Simulation summary

Q: What does r²SCAN give for La2Y2In2O (I4/mmm, #139)?
A: The density of states within about 0.2 eV of the Fermi energy is 0.524 states/eV per atom, the VRH shear modulus G is 37.43 GPa, the Young's modulus (Voigt–Reuss–Hill average) is 93.47 GPa, the elastic stiffness constant C11 is 121.4 GPa, the elastic stiffness constant C12 is 47.20 GPa and the elastic stiffness constant C13 is 31.32 GPa.

Q: What does r²SCAN give for K2Tl3 (I4/mmm)?
A: The ΔH_f is -0.12 eV per atom.

Q: What does HSE06 give for Ga4Al4P5As3 (Pmm2, #25) (at 2 GPa)?
A: The computed direct band gap is 2.171 eV and the 50th-percentile optical transition energy is 5.343 eV.

Task: estimate the HISS result for InCrFCl2 (P4/mmm) (spins up-up-down).
Answer: maximum local spin moment 3.119 μ_B and energy relative to the ferromagnetically initialized state -8.359 meV per Cr atom

Q: What does r²SCAN give for potassium hexafluorophosphate (R-3, #148)?
A: The m_e* is 0.61 m_0.

Q: What does r2SCAN+D3(BJ) give for Mo3SSe5 (Cm, #8) (+1.5% biaxial strain in the (001) plane, other dimensions held)?
A: The computed bandgap is 1.01 eV.

Task: estimate the TASK result for Zn6Se5Te (P-3m1).
Answer: density of states within about 0.4 eV of the Fermi energy 0.113 states/eV per atom

Task: estimate the GGA-PBEsol result for Li3CeSb2 (P-3m1, #164) (+2.4% shear strain between [11-20] and [1-100]).
Answer: magnetic moment 0.16 μ_B/atom